Calculated properties

LDA gives the (100) surface of CdHgZnTe3 (Imm2) (4.5 Å film) an ionization energy of 5.34 eV.

vdW-DF-cx gives a free-standing 2D crystal of Hf3 S8 Zr1 (C2/m) (2-layer slab) an ionization energy of 6.28 eV.

WC gives the (001) surface of AlTaO4 (aluminium tantalate) (C2/m) (6.2 Å thick film) an ionization energy of 6.88 eV.

r2SCAN predicts that the (010) surface of Al1 In1 N2 (Pna2_1) (6.6 Å thick film) has an ionization energy of 5.73 eV.

rev-vdW-DF2 predicts that a free-standing 2D crystal of alpha-stannous oxide (4-layer slab) has an ionization energy of 4.45 eV. In experiments on SnO (P4/nmm), the ionisation energy is 4.65 eV (film, p-type, measured in air, photoelectron spectroscopy in air).

PBE predicts that the (11-20) surface of Cd1 Hg1 Se1 Te1 (R3m) (4.6 Å thick film) has an ionization energy of 5.39 eV.

HSE06 predicts that a free-standing 2D crystal of BN (boron nitride) (P-6m2) (3-layer slab) has an ionization energy of 6.60 eV.

r2SCAN+rVV10 gives a sheet of CrBr2 (C2/m) (1 layer) (remark: not the ground state) an ionization energy of 5.29 eV.

PBEsol gives the (11-20) surface of InGaZnO4 (IGZO) (R3m) (6.6 Å thick film) an ionization energy of 6.38 eV.

LDA gives a free-standing 2D crystal of Bi1 Sb1 Se1 Te2 (R3m) (1 ML) (remark: doubtful) an ionization energy of 5.39 eV.

PBE gives the (11-20) surface of GeSi2C2Sn (P3m1) (3.5 Å film) an ionization energy of 4.59 eV.

PBE0 gives the (11-20) surface of rhombohedral LAO (R-3c) (5.4 Å thick film) an ionization energy of 7.19 eV.

vdW-DF predicts that a free-standing 2D crystal of Mo1 S2 Se2 W1 (Cm) (1 ML) has an ionization energy of 5.74 eV.

PBE predicts that the (100) surface of Al1 Ga1 N2 (Pmn2_1) (6.3 Å thick film) has an ionization energy of 5.83 eV.

HSE06@PBE predicts that a free-standing 2D crystal of S5 Te1 W3 (Cm) (2-layer slab) (remark: doubtful) has an ionization energy of 4.51 eV.

r2SCAN+D3(BJ) gives a free-standing 2D crystal of Bi2S3 (bismuth(III) sulfide) (R-3m) (2-layer slab) an ionization energy of 6.36 eV.

HSE06@PBE gives the (001) surface of diamond cubic silicon (Fd-3m) (H-capped slab of thickness 21.8 Å) an ionization energy of 5.11 eV.

PBEsol predicts that the (11-20) surface of Au1 In1 Te2 (P3m1) (6.8 Å thick film) has an ionization energy of 5.09 eV.

PBEsol gives the (10-10) surface of KSnAs (P63mc) (3.6 Å film) an ionization energy of 4.32 eV.

PBE0@PBE gives the (11-20) surface of Ag1 As1 Ba1 (P6_3/mmc) (9.0 Å thick film) an ionization energy of 4.07 eV.

RPBE predicts that the (0001) surface of β-Si3N4 (P63/m) (4.4 Å film) has an ionization energy of 5.69 eV.

r2SCAN+D3(BJ) gives the (100) surface of body-centered tetragonal zinc(II) oxide (8.3 Å thick film) an ionization energy of 5.70 eV. Experimentally, ZnO (P63mc) has an ionisation energy of 7.82 eV (photothreshold).

revTPSS gives the (110) surface of zinc-blende InP (F-43m) (12.6 Å film) an ionization energy of 5.19 eV. Experiment gives the (110) surface of InP (F-43m) an ionisation energy of 5.77 eV (single crystal, (110) face, 1x1 surface).

PBEsol+D3(BJ) predicts that a sheet of CdZnCl4 (C2/m) (2 layers) has an ionization energy of 7.93 eV.

PBE predicts that the (010) surface of Y4InN5 (Immm) (9.7 Å film) has an ionization energy of 3.47 eV.

PBE gives the (10-10) surface of 2H-AuAlO2 (P63/mmc) (5.1 Å film) an ionization energy of 4.79 eV.

HSE06@PBE gives the (0001) surface of alpha-quartz SiO2 (P3221) (10.9 Å film) an ionization energy of 9.73 eV. Measurements on SiO2 (amorphous) find an ionisation energy of 9.4 eV.

PBEsol+D3 gives a (10-10)-cut slab of AlAs (aluminum arsenide) (thickness: approx. 14 Å) an ionization energy of 5.36 eV.

PBE gives the (010) surface of Bi2Sb2SeTe5 (Cm) (4.3 Å film) an ionization energy of 4.71 eV.

r2SCAN gives a sheet of ZrSnS4 (P2/m) (1 layer) an ionization energy of 6.90 eV.

HSE06@PBE predicts that the (010) surface of As4 Ga5 Sb1 (Cm) (8.1 Å thick film) has an ionization energy of 5.22 eV.

rSCAN predicts that a neutral Se antisite on the Ge site (Se_Ge) (site 1 of 2) in a sheet of As1 Ge1 Se1 (calculated in a cell of 24 atoms) (remark: doubtful) has an ionization energy of 5.25 eV.